| Compound | System | Theory | Remark | ²⁹Si isotropic hyperfine coupling constant [MHz] | Anisotropic part b of the silicon-29 hyperfine interaction (where A∥ = a + 2b) [MHz] |
|---|---|---|---|---|---|
| 4H-silicon carbide | Mg_Si-Fᵢ associate, 4H polytype, charge 0, spin 1/2, on the quasi-cubic site of Si, about Cs symmetry, nucleus: Si with 4 C at 1.85 to 1.90 Å, 1.85 Å from the atom with the most spin, mean of 2 alike | HSE06 hybrid DFT | the isotropic part lacks core polarization | 28.7 | -0.49 |
| c-silicon | Au_Si-Crᵢ associate, charge -1, spin 2, about Cs symmetry, nucleus: Si with 4 Si at 2.32 to 2.44 Å and 1 Cr at 2.49 Å, 2.49 Å from the atom with the most spin, mean of 2 alike | HSE06 hybrid DFT | sensitive to the k-mesh; the isotropic part lacks core polarization | 9.15 | 1.14 |